Computed values

At the LDA level, Hg(Tl) in CsTlTe (No. 156) (1 in 9) (remark: doubtful: it includes the strain energy of another functional's geometry) shows a substitution energy of 0.47 eV.
According to r2SCAN, Ni(Mn) in VCr2Mn (No. 139) (1 in 8) (remark: doubtful: the cells may be in different spin or electronic states, so their differences needn't come from the stated change) has a substitution energy of -5.89 eV.
At the rVV10 level, O(F) (site 5 of 6) in AuAs2F12 (No. 2) (1 in 24) shows a substitution energy of 1.57 eV.
According to r2SCAN, Cu(Au) in Lu2Au2In (No. 127) (1 in 12) has a substitution energy of 1.14 eV.